1. CHA-type SiO2 at 300 K and 1 bar: PBE-D3(BJ) excess energy over the quartz structure 14.2 kJ/mol per T
2. AlPO4 cancrinite framework at a temperature of 360 K and a pressure of 3.6 bar: PBE-D3(BJ) excess energy over the quartz structure 10.4 kJ/mol per T